DFT results

Within rev-vdW-DF2, decomposition of adsorbed CHC(O)CCHCO to adsorbed CHCC(CH)O and adsorbed CO on the Ir(100) surface (remark: not checked against measurements) is found to have a reaction energy (each species adsorbed separately) of -0.89 eV.